DFT results

Within r2SCAN, tetragonal Na4FeBi4As (space group I4/mmm) is found to have a formation energy of -0.31 eV/atom.
trigonal Ni3Cl8 (space group P-3m1) was studied in r2SCAN, where its volume equals 23.1 Å³/atom.